We ran HSE06 on r2SCAN geometries on an O atom (bonded to 3 In; 3.08 Å from the defect) at an O vacancy (charge +2; the missing O was bonded to 3 In; nearest metals In at 2.1 Å, In at 2.2 Å, In at 2.3 Å, In at 3.2 Å and In at 3.3 Å) in amorphous mixed oxide of indium, gallium and zinc in the atomic proportions 3:1:1 (remark: such values missed their lab check; a learned potential made the glass) and found that its quadrupole coupling C_Q of ¹⁷O is 6.42 MHz. When e + Fe(CO)$_{4}$(OH$_{2}$) → CO + Fe(CO)$_{3}$(OH$_{2}$)+ + 2e (dissociative ionization, gas phase) is calculated with B2GP-PLYP-D3(BJ)//ωB97X-D3(BJ) (remark: not checked against measurements; the double hybrid and the other functionals disagree; a ground state's spin is unsure), the thermochemical threshold energy at 0 K is 9.15 eV. We ran r2SCAN+rVV10 on a single W adatom on the W_0.75Al_0.25 surface alloy on W(110) (alloyed in the top layer only) (remark: the added element's arrangement is assumed) and found that its distance to the nearest W atom (at its lowest site) is 2.46 Å, its height above the clean surface's outermost atom (at its lowest site) is 1.61 Å, its Bader charge (at its lowest site) is -0.37 e and its magnitude of its Hirshfeld spin moment (at its lowest site) is 0.00 μB. When a Zn atom (bonded to 4 O and 1 H; to 4 O without the defect; 1.70 Å from the defect) at an O vacancy holding one H (charge +1; as H on metal; the missing O was bonded to 1 In and 2 Zn; nearest metals Zn at 1.8 Å, Zn at 1.9 Å, In at 2.8 Å, Zn at 2.8 Å and Zn at 3.3 Å) in amorphous mixed oxide of indium, gallium and zinc in the atomic proportions 1:1:2 is calculated with LAK on r2SCAN geometries (remark: such values missed their lab check; a learned potential made the glass), the quadrupole coupling C_Q of ⁶⁷Zn is 29.7 MHz. When an O atom (neighbours In at 2.02 Å (which has 5 O), In at 2.04 Å (5 O), In at 2.15 Å (4 O); 3.19 Å from the defect) at an O vacancy (charge 0; the missing O was bonded to 2 In and 1 Ga; nearest metals In at 1.7 Å, In at 1.8 Å, Ga at 2.2 Å, In at 3.6 Å and Zn at 3.8 Å) in amorphous mixed oxide of indium, gallium and zinc in the atomic proportions 10:1:1 is calculated with r2SCAN ΔSCF (remark: not checked against measurements; a learned potential made the glass; it may ionize in a larger cell), the core-level O 1s binding-energy shift (relative to its element's mean in the defect-free film) is -0.50 eV. When an In dopant on a Zn site (In$_\text{Zn}$) in zinc telluride (ZnTe) [F-43m] is calculated with r2SCAN+rVV10 (remark: this charge state isn't settled), the Bader charge of the In atom (defect charge +1) is 0.85 e and the Bader charge of the In atom (defect charge -1) is 0.43 e. We ran r2SCAN+rVV10 on Hf(OiPr)4 adsorbed on bare Cu(111) (coverage 0.67 per nm², intact) (remark: this method missed its lab check; counts from the monomer, though the vapour can be largely dimers) and found that its adsorption energy (negative if bound) is -2.00 eV. When HfO$_{2}$:Sr (3.12 cat%) in the monoclinic P21/c phase with compensating V_O on 1.56% of sites (clamped to the polar phase's (111) plane at +1% biaxial strain, in its own lowest orientation, one quasi-random Hf31SrO63 cell) is calculated with DFT (PBEsol) (remark: not checked against measurements), the mean static permittivity (at fixed strain) is 19.3, the static permittivity normal to the film (at fixed strain, with its long axis at about 55° to the film's normal, its twofold axis at about 55° to the film's normal and the normal within its obtuse angle) is 21.0, the mean optical permittivity is 5.08, the lowest principal static permittivity (at fixed strain) is 16.6, the middle principal static permittivity (at fixed strain) is 20.0 and the highest principal static permittivity (at fixed strain) is 21.3.